Calculated properties

| Compound | Symmetry | System | Theory | Density of electronic states g(E) within roughly 0.4 eV on either side of the Fermi level [states/eV per atom] |
|---|---|---|---|---|
| PtNiTe2 | R3m | neutral Ni-on-Pt antisite, under +1.5% of biaxial strain in the (0001) plane, 28-atom cell | GGA-PBE | 0.543 |